First-principles data

transition-state theory on optB88-vdW//r2SCAN+rVV10 (no better than guessing on published processes) predicts that the initial uptake of tricarbonyl(trimethylenemethane)ruthenium after the inhibitor methanethiol (100 Pa; a layer with a one-molecule gap in each cell wherever it stays) on bare TiN(100) vs. amorphous SiO$_{2}$ (4.1 OH nm⁻²) (precursor at 10 Pa) (remark: r2SCAN+rVV10 missed its lab check on sticking probabilities; first steps on ideal surfaces, not a film's selectivity; one patch of a glass that a learned potential made; the limits are for a further step that takes 1 s or no time; the reference surface relaxed to a lower form; the slab has a lower form; this approach missed its lab check on selectivity; uptake on TiN(100) is rough) has a lower limit of log10(uptake rate on TiN(100) / uptake rate on SiO$_{2}$) at 250 °C of -14.6, a lower limit of log10(uptake rate on TiN(100) / uptake rate on SiO$_{2}$) at 350 °C of -12.3, a log10 of the TiN(100)/SiO$_{2}$ uptake rate ratio, upper limit, at 250 °C of -12.3 and a log10 of the TiN(100)/SiO$_{2}$ uptake rate ratio, upper limit, at 350 °C of -8.4.